Simulation summary

HSE06 gives Re<sub>Al</sub> in α-Al<sub>2</sub>O<sub>3</sub> (No. 167) (minimum-energy configuration at every charge state) (remark: the supercell may bias an open shell's anisotropy; not checked against measurements) a rate of change of formation energy with (001) in-plane biaxial tensile strain at charge 0 of -216 meV/%, a rate of change of the formation energy with uniaxial-stress tensile strain along [100], q = 0, lowest value over orientations of -82 meV/% and a strain derivative of the defect formation energy for uniaxial stress along [100] (tensile strain positive), charge state 0, maximum over defect orientations of -66 meV/%.